Computed values

DFT-r2SCAN run on ScUO4 (space group C2/c, No. 15) finished: average volume per atom = 11.8 Å³/atom
r2SCAN+rVV10 run on TiBr2Cl (space group P-1, No. 2) finished: average volume per atom = 26.8 Å³/atom
DFT-r2SCAN run on Rb2NaLuF6 (space group Fm-3m, No. 225) finished: density = 4.77 g/cm^3, formation energy ΔEcp relative to the most competing phases = -16 meV/atom, atomization energy per atom = 4.79 eV per atom
DFT-r2SCAN run on α-Cu3V2O8 (space group P-1, No. 2) finished: formation enthalpy = -1.71 eV per atom